* Pb2MoWO8 (I-4): WC hole effective mass mh* harmonically averaged over directions 1.367 m_e
* TiSi2 (C2/c), Al(Si) defect (12-fold site), 1 out of 20: PBE (remark: doubtful: it includes the strain energy of another functional's geometry) substitutional energy 0.09 eV
* InGaSSe (Cm), Cl(S) defect, 1 out of 9: PBE+D3(BJ) cell parameter a 11.33 angstrom, cell parameter along the b axis 3.915 angstrom, length of lattice vector c 4.360 angstrom, doped-site bond distance d_avg, averaged over the 3 nearest neighbours 2.761 angstrom, lattice volume change on a per-atom basis -2.326 %
* Al2O3 (R3m), (11-20) facet, film 10.6 angstroms in thickness: PBE E_vac − E_VBM 6.69 eV
* PtRu2GaAl2 (Cmmm), (100) facet, film 10.6 angstroms in thickness: r2SCAN+rVV10+SOC (remark: doubtful: it includes the strain energy of another functional's geometry) surface formation energy 2.47 J/m2
* PtAu (P4/mmm): r2SCAN V/N 16.4 Å³ per atom
* vacancy-ordered double perovskite Cs2HfCl6, neutral V(Hf) defect, supercell size: 36 atoms: PBEsol average displacement of first-nearest-neighbor atoms away from the defect site -0.194 angstrom, largest displacement of a host atom 1.176 angstrom
* Ba3CaRu2O9 (P63/mmc), neutral V(Ba) defect (site 1 of 2), supercell size: 30 atoms: AM05 (remark: doubtful: the moment doesn't fit the electron count, so bands are partly filled on this k-mesh) total magnetic moment per cell 5.075 μ_B, max. atomic spin moment ms 0.995 μ_B
* alpha-WP2, (100) facet, film 3.7 angstroms in thickness: optB88-vdW work function φ 4.95 eV
* AlVC2 (P63mc), Si substituting for Al, 1 in 8: PBEsol (remark: doubtful) total magnetic moment per cell 0.254 μ_B, max. atomic spin moment ms 0.060 μ_B
* GaScO3 (P3m1), 2D sheet, 1-layer: r2SCAN+rVV10 (remark: doubtful) electron affinity (EA) 4.42 eV
* NiTi martensite: PBEsol shortest interatomic distance 2.497 angstrom
* wurtzite InSb, (11-20) facet, film 6.9 angstroms in thickness: PBEsol E_vac − E_VBM 4.94 eV [experiment: InSb (F-43m): ionisation energy = 4.8 eV (sum of gap and electron affinity)]
* antifluorite Ir2P: r2SCAN near-Fermi-level density of states (DOS, window half-width ≈ 0.2 eV) 0.273 states/eV per atom, mean magnitude of the group velocity on the Fermi surface 10.82 10⁵ m/s
* LiFe6Ge4 (R-3m), (0001) facet, film 19.2 angstroms in thickness: MACE-MPA-0 (machine-learned potential) surface formation energy 1.42 J/m2
* ScZnInO4 (R3m): PBEsol V/N 12.6 Å³ per atom
* VNbO4 (P-421m), (100) surface, 4.7 Å film: PBEsol surface formation energy 1.10 J/m2
* Sn3SiC4 (P-43m), neutral O(i) defect, 32 atoms per supercell, pure elements as reference: r2SCAN defect formation enthalpy ΔHf -0.73 eV
* Sb4S3Te3 (Cm), 2D sheet, layer count 2: revPBE+D3 (remark: doubtful) E_vac − E_VBM 5.52 eV
* MoSeTe (P3m1), sheet, 1 layer: rev-vdW-DF2 (remark: doubtful) electron effective mass m* 0.64 m_e
* Cs12O2Br5Cl3 (R32): PBEsol G_Hill 6.62 GPa, E_Hill 16.61 GPa, maximum zone-centre phonon frequency ω_max of the modelled cell 217.4 cm⁻¹, enthalpy of mixing ΔH_mix from the R-3c end members Cs6OCl4 and Cs6OBr4 5.404 meV/atom, Poisson's ratio from the Hill-averaged bulk and shear moduli 0.256, isotropic aggregate VP 2.235 km s⁻¹
* CaCdGeP2 (P63mc), (11-20) surface, 7.9 Å film: r2SCAN electron affinity (EA) 4.66 eV
* tetragonal SrTiO3 (I4/mcm), V substituting for Ti, 1 in 8: PBEsol substitutional energy 2.21 eV
* W2MoSi6 (C2/m): PET-MAD-S 1.6 (machine-learned potential) (remark: without LO-TO splitting) ω_max(Γ) 438 cm⁻¹